Compound	Symmetry	Method	Bulk elastic modulus [GPa]
ZrNb3Fe8	I-42d	r2SCAN	165
Co$_6$O$_7$	C2/m	r²SCAN+U+rVV10	103